DFT results

HISS gives C on O's site near the interface of amorphous Al2O3 on amorphous InGaZn4O7 (6.6 Å into the amorphous InGaZn4O7 from interface 1) (remark: one site in one model; the glass itself may hold the carrier; a nearby site is lower; a lower state of another sort isn't counted; includes a wider rearrangement of the stack; an unsure charge correction; the same calculation in HSE06 missed its lab check) a +6/+4 CTL referenced to the VBM of amorphous InGaZn4O7 of 2.47 eV.
TASK predicts that a Zn vacancy near the amorphous HfO2/amorphous InGaZn4O7 interface (2.2 Å deep in a-InGaZn4O7, measured from interface 1) (remark: one site in one model; one charge is only metastable; the glass itself may hold the carrier; the defect moves or rebonds away from this site; includes a wider rearrangement of the stack; a lower state of another sort isn't counted; the same calculation in HSE06 missed its lab check) has a +2/+1 CTL referenced to the VBM of amorphous InGaZn4O7 of -0.07 eV.